Simulation summary

With rev-vdW-DF2, we obtain for the band of the O-H stretch of hydrogen-bonded OH bonded to Ta (one mode per cell) on amorphous Ta$_2$O$_5$ surface carrying 4.7 × 10¹⁴ OH/cm² (1.3 nm² cell) (remark: one small patch, and a learned potential made the glass) a mean length of the stretching bonds of 0.991 Å.